DFT results

Compound	Space group	Case	Theory	Remark	Result
tetragonal YScRuAg	#99	(110) surface, thickness t = 11.7 Å	optB88-vdW	doubtful: it includes the strain energy of another functional's geometry	surface energy 1.51 J/m²
tetragonal HfWO₄	#129	(100) surface, thickness t = 7.1 Å	DFT (PBEsol)	doubtful: the cells may differ in a second way, such as a distortion that only some of them made, so their differences needn't come from the stated change	work function 3.59 eV
triclinic CuAsO₂	#2	-	MS1	doubtful: it includes the strain energy of another functional's geometry	energy of formation -0.84 eV per atom
Hf2Cu2Ga	P4/mbm	Sn substituting for Ga, 1 in 6	r2SCAN-L	-	density of states within about 0.4 eV of the Fermi level 0.542 states/eV per atom